{"compound": "BiAuNaRb", "space_group": "Ama2, no. 40", "method": "HSE06", "elastic Debye temperature [K]": 81.39}
{"compound": "ZrTaN2", "space_group": "Pmc21, no. 26", "method": "PBEsol", "elastic Debye temperature [K]": 378.6}